Simulation summary

the gas-phase dissociation SnCl(OMe)⁺ → Sn(OMe)⁺ + Cl was studied in ωB97M-V//ωB97X-D3(BJ) (remark: not checked against measurements), where its dissociation energy at 0 K equals 1.30 eV.
Within HSE06 ΔSCF on r2SCAN+rVV10 geometries, a surface Al atom (bonded to 3 O, and to Cl of the adsorbate; 0.1 Å below the adsorbate-free surface's top heavy atom) beside reacted HCl (split into Cl (on Al) and H (on O)) on bare amorphous Al2O3 (coverage 0.90 per nm²) (remark: its lab check passed, but had no case like this; one small patch, and a learned potential made the glass; its calibration, in a metal, may not carry over; other products may be lower) is found to have an Al 2p3/2 binding energy (referenced to the vacuum level of the adsorbate-free surface, calibrated to one measured line) of 79.90 eV.
An In atom (bonded to 6 O at 2.07 to 2.40 Å) in amorphous indium gallium zinc oxide with an atomic ratio of In:Ga:Zn = 2:1:1 (defect-free, quenched sample 1) was studied in r2SCAN with semicore states (remark: such values missed their lab check, which had only other elements; a learned potential made the glass), where its C_Q(¹¹⁵In) equals 283 MHz.
A surface Mo atom (bonded to 10 Mo, and to O of the adsorbate; 0.1 Å above the adsorbate-free surface's top heavy atom; one of 6 alike) beside intact adsorbed RuO4 on pristine molybdenum (110) substrate (coverage 0.89 per nm²) was studied in PBEsol ΔSCF on r2SCAN+rVV10 geometries (remark: its lab check passed, but had no case like this; partly dissociated, with a bond stretched by over 18%; at best metastable, as a reacted form is lower), where its molybdenum 3d5/2 electron binding energy below the Fermi level after calibration against a single experimental peak equals 227.86 eV and its Mo 3d5/2 relative binding energy (substrate line set to zero) equals -0.03 eV.
antipolar orthorhombic (Pbca) Hf0.5Zr0.5O2 with Al on 12.5% of the cation sites and Ta on 12.5% of the cation sites (stress-free, one quasi-random Hf12Zr12Al4Ta4O64 cell) was studied in GGA-PBEsol (remark: not checked against measurements), where its pseudocubic short-axis length equals 4.941 Å, its pseudocubic lattice parameter bpc, with apc ≤ bpc ≤ cpc equals 5.013 Å and its longest pseudocubic lattice parameter equals 5.173 Å.
O vacancy near the amorphous SiO2/amorphous InGaZnO4 interface (2.2 Å into the amorphous InGaZnO4 from interface 2) was studied in HISS (remark: one site in one model; a metastable level in HSE06; the glass itself may hold the carrier; the same calculation in HSE06 missed its lab check), where its +1/0 CTL referenced to the VBM of amorphous InGaZnO4 equals 2.72 eV.
a Ge dangling bond (backed by three Ge) near the interface of nitrided GeO2 on Ge(001) (0.9 Å into the Ge from interface 1) was studied in HSE (remark: one site in one model; this method failed its lab check on Si and SiC), where its defect level for the vertical transition from charge 0 to -1, measured from the germanium valence band edge equals 0.43 eV, its structural relaxation energy after vertical charging, q = 0 to q = -1 equals 0.43 eV and its mass-weighted atomic displacement on charge capture or emission, ΔQ (0/-1) equals 4.7 amu^½ Å.
Within PBE0-D3(BJ), gaseous Zn(iBu)2 is found to have a molecular dipole of 0.21 D, an E_HOMO of -6.50 eV, a calculated frontier orbital energy gap of 6.26 eV, a zero-point energy (ZPE) of 634.8 kJ mol⁻¹, a standard absolute molar entropy, 298 K of 465 J/(mol K) and a harmonic vibrational frequency of the most intense IR band of 3092 cm⁻¹.
The reaction OH* + nPrCOOH → C4H7O2* + H2O (nPrCOOH = butanoic acid) on a-SiO2 with a surface OH coverage of 4.1 per nm² (1.45 nm² cell, gas at 10 Pa) was studied in transition-state theory on r2SCAN+rVV10 (remark: this method missed its lab check on sticking probabilities; one patch of a glass that a learned potential made; the slab has a lower form), where its log10(net TOF / s⁻¹) at 150 °C, without competing reactions equals 0.3, its log10(net TOF / s⁻¹) at 250 °C, without competing reactions equals 0.4, its log10(net TOF / s⁻¹) at 350 °C, without competing reactions equals 0.0 and its log10(net TOF / s⁻¹) at 450 °C, without competing reactions equals -0.2.
gaseous Nb(NH2)2⁺ (triplet, cation of: diamidoniobium) was studied in ωB97X-D3(BJ), where its central atom–ligand distance d(Nb–N) equals 1.907 Å and its ∠N–Nb–N equals 113 degrees.
a free-standing (001) slab of polar orthorhombic (Pca21) HfO2 with 6 cation layers (polar axis c, 1×2 cell, with 2 × (OH⁻ added on the positive face and H⁺ added on the negative face), doped with 1 Mg for Hf and 1 O vacancy per 52 Å² cell, dopants in the outermost cation layer at the polarization's positive face) was studied in one-shot HSE06 on r2SCAN+rVV10 orbitals and geometries (remark: not checked against measurements; sensitive to the arrangement of H; the k-mesh can miss a band edge), where its ionization potential of the positively poled surface equals 7.22 eV, its ionisation potential at the negatively polarised face equals 6.38 eV, its E_vac − E_CBM at the positive polar face equals 2.16 eV, its EA (negative polar face) equals 1.32 eV and its calculated energy band gap (counting any surface states) equals 5.0 eV.
Within HSE, an iridium atom occupying an aluminum lattice site (IrAl) in CuAu-ordered Ga0.5Al0.5As (P-4m2, #115) (an ordered alloy) (remark: a lower state may be missing) is found to have a PL band width W(300 K) for electron capture by the +1 state of 0.27 eV.
Within r²SCAN, an O atom (bonded to 1 In, 2 Ga and 1 Zn; 2.63 Å from the defect) at interstitial H (charge -1; as H on metal; nearest metals Zn at 1.8 Å, In at 2.0 Å, Ga at 2.8 Å, Ga at 3.1 Å and In at 3.2 Å) in InGaZnO4 in the amorphous phase (remark: not checked against measurements; a learned potential made the glass; usually not the lowest form at this charge; without the cell's charged background, about 0.2 eV higher per unit of positive charge; with the core hole its sign may differ) is found to have an O 1s binding energy shift in the initial-state approximation, relative to the O mean in the pristine film of 0.28 eV and an initial-state O 1s core-level binding energy shift relative to the same atom in the defect-free structure of -0.08 eV.
Within r2SCAN+rVV10//rev-vdW-DF2, the elementary step Si3H8(ads) + Cl(ads) → SiH3SiH2SiH2(ads) + HCl(ads) on the Si-terminated (10-12) surface of NbSi2 (remark: the same calculation in rev-vdW-DF2 missed its lab check; a lower path, on which other bonds change too, may exist) is found to have an Ea relative to separately adsorbed reactants of 2.16 eV.
An inhibitor layer of ethanol (bound by EtOH → C2H5O* + ½ H2) on bare Co(0001) (1.47 nm² cell) was studied in rev-vdW-DF2//r2SCAN+rVV10 (remark: r2SCAN+rVV10 missed its lab check on layers' densities and losses), where its saturation coverage θ_sat (filled until no sites remain or further molecules gain over 0.5 eV less than the first) equals 5.4 molecules per nm².
Within r2SCAN+rVV10, the reaction benzotriazole → C6H5N3* (with its ring open) on clean (111) surface of copper (0.88 nm² cell) (remark: not checked against measurements) is found to have a ΔE_rxn (separated reactants → adsorbed products) of -0.84 eV.
The band of the twist of CH2 bonded to C and S (mixed with the rock of CH3 bonded to C; wag of CH2 bonded to C and S; one mode per cell) at the reacting site after the step OH* + EtSH → SEt* + H2O on hydroxylated m-HfO2(-111) with 2.3 terminal and 2.3 bridging OH groups per nm² (1.3 nm² cell) was studied in GGA-PBEsol (remark: not checked against measurements; the product may have lower forms), where its IR band intensity per simulation cell (electric field along the surface normal) equals 0.8 km/mol.
Ir(CO)⁻ formation through loss of neutral CO in DEA to gaseous Ir(CO)2 was studied in B2GP-PLYP-D3(BJ)//ωB97X-D3(BJ) (remark: not checked against measurements; includes a large, rough spin-orbit shift), where its thermodynamic energy threshold E_thr at 0 K equals 0.61 eV.
the gas-phase dissociative electron attachment e⁻ + Ti(iPr)Cl3 → TiCl3⁻ + iPr was studied in ωB97M-V//ωB97X-D3(BJ) (remark: not checked against measurements), where its thermodynamic energy threshold E_thr at 0 K equals -0.30 eV.
an intermediate formed when NbI5 undergoes gas-phase ligand exchange with BH3 to yield NbHI4 and BH2I (singlet, with both the old and the new bonds) was studied in r2SCAN-D4//ωB97X-D3(BJ) (remark: not checked against measurements), where its H − H(separated reactants) at 298 K equals -81.4 kJ mol⁻¹.
Within GGA-PBEsol, a fully strained (unrelaxed in-plane) epitaxial Re layer on Zr(0001) (remark: the same calculation in r2SCAN+rVV10 missed its lab check on wetting) is found to have a per-atom energy of deposited monolayer 1 relative to the unstrained bulk metal (negative if the film wets the substrate) of 1.43 eV, a layer-resolved formation energy per atom, ML 2, relative to unstrained bulk metal of 0.74 eV, a layer-resolved formation energy per atom, ML 3, relative to unstrained bulk metal of 0.88 eV, a first-monolayer wetting energy per unit area relative to the bulk metal (negative = wetting) of 2.61 J m-2, an Eb(1 ML) = (E_slab + N E_atom − EML/slab)/N of 7.35 eV and a ΔE_bury per atom (first ML beneath one substrate layer) of -1.00 eV.
Within r2SCAN+rVV10, rock salt GaN with In on 33.3% of the cation sites (stress-free, one quasi-random Ga32In16N48 cell) is found to have a volume per cation of 21.56 Å³.
The reaction HfCp(NMe2)3 → C11H22HfN3* + H* (by C-H scission; HfCp(NMe2)3 = (cyclopentadienyl)tris(dimethylamido)hafnium) at a full inhibitor layer of hexanethiol (bound by HexSH → C6H13S* + ½ H2; 5.7 per nm²), less one molecule per cell, on clean (0001) surface of ruthenium (1.57 nm² cell, gas at 10 Pa) was studied in transition-state theory on rev-vdW-DF2//r2SCAN+rVV10 (remark: not checked against measurements; from a constrained structure, not a true saddle; with estimated vibrations), where its Arrhenius activation energy of the surface reaction starting from the adsorbed state at 250 °C equals 5.09 eV, its decadic logarithm of the rate coefficient in s⁻¹ for reaction out of the adsorbed state at 250 °C equals -40.7 and its log10 of the reactive uptake coefficient at 250 °C equals -54.7.
Within DD-r2SCAN, an yttrium atom occupying a silicon lattice site (YSi) in β-silicon nitride (P63/m, #176) (net spin 2 μB at charge +1 and 1 μB at charge 0) (remark: it has rearranged away from the named sites; such values missed their lab check) is found to have a PL band width W(0 K) for electron capture by the +1 state of 0.66 eV.
The reaction RuCp2 → Ru(C5H5)* + C5H5* (RuCp2 = bis(cyclopentadienyl)ruthenium) on a-Ta2O5 with a surface OH coverage of 4.7 per nm² (1.27 nm² cell) was studied in optB88-vdW//r2SCAN+rVV10 (remark: not checked against measurements; one patch of a glass that a learned potential made; the slab has a lower form), where its ΔE_rxn (separated reactants → adsorbed products) equals 0.81 eV.
Ru interstitial in a-ZrO2 (charge 0, mean over cells' lowest sites) was studied in r²SCAN (remark: a learned potential made the glass), where its Bader charge on the Ru atom equals 0.34 e and its total magnetic moment equals 0 Bohr magnetons.
a free pair of neutral cobalt and niobium atoms (lowest electronic state found) was studied in scalar-relativistic r2SCAN, where its energy of the HOMO with the atoms 2 Å apart equals -3.63 eV.
Within r2SCAN+rVV10, the band of the symmetric Mo-O stretch of O bonded to Mo (one mode per cell) at the reacting site after the step O-H* + MoO2Cl2 → O-MoO2Cl* + HCl on hydroxylated MgO(111), with 13.1 bridging OH per nm² (0.9 nm² cell) (remark: the product may have lower forms) is found to have a mean internuclear distance r of the bonds taking part in the stretch of 1.703 Å and a Cartesian interatomic force constant along the bond of 44.8 eV/Å².
Within r2SCAN+rVV10, the etch step (*Ge)(*GeH)2GeH + HBr(g) → (*Ge)(*GeH)GeHBr + *GeH2 (HBr breaking the Ge-Ge chain bond) on Ge(110), with one H on each top Ge atom (1.36 nm² cell) is found to have a Ge-Br distance at the transition state (a bond that the reaction forms) of 2.95 Å, a Ge-H distance at the transition state (a bond that the reaction forms) of 1.72 Å, a scissile Br–H bond length in the transition structure of 2.20 Å, a scissile Ge–Ge bond length in the transition-state geometry of 3.02 Å and a lower limit on the imaginary-mode frequency νi at the saddle point of 367 cm⁻¹.
A complex of a nitrogen atom occupying a carbon lattice site and a silicon vacancy defect (NC–VSi) in 3C-silicon carbide (3C polytype, charge 0, spin 3/2, about C3v symmetry, nucleus: C with 3 Si at 1.84 Å, with the most spin, mean of 3 alike) was studied in HSE (remark: a state with opposed spins is lower; not HSE06's ground state), where its A_iso(¹³C) equals 35.8 MHz, its ¹³C anisotropic hyperfine parameter b (A∥ = a + 2b) equals 21.5 MHz, its Voronoi atomic spin population ρ equals 0.766 electrons, its s-projected spin magnetization within the atom's PAW sphere equals 0.028 electrons and its PAW-sphere p spin population of the atom equals 0.366 electrons.
gaseous NH2 (name: amino radical) was studied in ωB97M-V without VV10//ωB97X-D3(BJ) (remark: not checked against measurements), where its mean static electronic polarizability ⟨α⟩ equals 1.80 Å³.
a free pair of neutral molybdenum and platinum atoms (lowest electronic state found, relative to the separate atoms) was studied in scalar-relativistic MP2 (remark: not checked against measurements), where its two-body interaction energy at 0.4 Å separation equals 7506.6 eV, its two-body interaction energy at 0.45 Å separation equals 5226.6 eV, its two-body interaction energy at 0.5 Å separation equals 3702.1 eV, its two-body interaction energy at 0.6 Å separation equals 2003.6 eV, its two-body interaction energy at 0.7 Å separation equals 1157.7 eV and its two-body interaction energy at 0.8 Å separation equals 680.6 eV.